Computed values

Calculations on Pd2In3 [P-3m1] with PBEsol (remark: doubtful) yield an average DOS within approximately ±0.4 eV of the Fermi level of 0.343 states/eV per atom.

With PBE, we obtain for the (100) face of monoclinic Pd₂Ni₃ [C2/m] (d_slab = 7.4 Å) a magnetization M of 0.6 μB per atom.

Calculations on the (11-20) surface of LaLuO3 [P3m1] (7.5 Å film) with PBE yield an average nearest-neighbor distance of 2.166 Å, a geometric slab thickness excluding atomic radii of 6.011 Å and a smallest interatomic separation of 2.090 Å.

With HSE06, we obtain for trigonal Al₂AsP [P3m1] a calculated largest spacing between adjacent energy levels near the Fermi level of 2.580 eV and a calculated ε(lowest unoccupied) − ε(highest occupied) of 2.580 eV.

With PBEsol, we obtain for CoPtSi2 [Pmc21] a mean atomic volume of 13 Å³/atom.

With PBE, we obtain for monoclinic NaLi₃C₂O₆ [C2/m] (remark: doubtful: the cell and its end members may not have kept one structure) an E_mix (ref. Na₂CO₃ and Li₂CO₃, both C2/m) of 27.87 meV atom⁻¹.

Calculations on a (110)-oriented film of Co₂GaAl (≈8 Å thick, Al → Sn substitution at the outermost Al sites) with PBEsol yield an average nearest-neighbor distance of 2.431 Å, a vertical distance between the top and bottom atoms of 6.904 Å and a distance from a substituent to the closest unsubstituted atom of the slab of 2.527 Å.

Experiment gives TiO2 (phase not stated) an ionisation energy of 7.3 eV. Calculations on the (101̄1) face of hexagonal TiO₂ [P6₂22] (d_slab = 3.9 Å) with PBEsol yield an ionization energy of 7.5 eV.

With PBE, we obtain for the (110) surface of ScTaFe [Fmmm] (4.5 Å film) (remark: doubtful) a WF of 3.7 eV.

Calculations on the (010) face of orthorhombic Ge₂N₂O [Cmc2₁] (d_slab = 5.8 Å) with PBE yield an ionization energy of 6.4 eV.

With MACE-MPA-0 (machine-learned potential), we obtain for the (001) face of C54-TiSi₂ (d_slab = 10.7 Å) a surface energy per unit area of 1.8 J/m².

Calculations on the (100) face of orthorhombic SiGe [Pnma] (slab thickness 19.6 Å, H-passivated) with r2SCAN yield an ionization energy of 4.4 eV.

With LDA (VWN), we obtain for a free-standing 2D crystal of Sr₂CuO₂I₂ an average DOS within approximately ±0.4 eV of the Fermi level of 0.220 states/eV per atom.

With LDA, we obtain for a free-standing 2D crystal of rhombohedral MoSTe [R3m] (thickness 1 layer) (remark: doubtful) an ionization energy of 4.6 eV.

Calculations on the (110) face of tetragonal GeSiO₄ [I4₁md] (d_slab = 6.5 Å) with PBEsol yield a CBM depth below vacuum of 5.5 eV.

Calculations on a neutral missing Se atom (site 5 of 5) in trigonal Pt₃TeSe₅ [P3m1] (36-site supercell) with PBE+D3(BJ) yield an average displacement of first-nearest-neighbor atoms away from the defect site of 0.015 Å and a maximum atomic displacement in the host lattice of 0.104 Å.